monoclinic HfO2, Ag at an interstitial site, charge 0, spin 1/2, about C1 symmetry, nucleus: O with 3 Hf at 2.15 to 2.16 Å and 1 Ag at 2.18 Å, 2.18 Å from the atom with the most spin by DD-PBE0 on HSE06 geometries (remark: this charge is never the stable one; the sign means little, as η is near 1) => ¹⁷O CQ 1.56 MHz